First-principles data

- TaMoN in P4/nmm: HSE06 formation energy -0.9 eV per atom
- Cd2HgZnSe4 in P-4m2: Stillinger-Weber (force field) volume 26 Å³ per atom
- Ta3Tl in P4/mmm: HISS volume 19 Å³ per atom
- In3Al2AsSb4 in R3m, external pressure of 1.5 GPa: r2SCAN lattice constant a 4.424 Å, lattice constant c 54.15 Å, density 5.212 g/cm³, mean distance to the nearest neighbour 2.659 Å, shortest distance from As to its first shell of neighbours 2.440 Å, longest distance from As to its first shell of neighbours 2.679 Å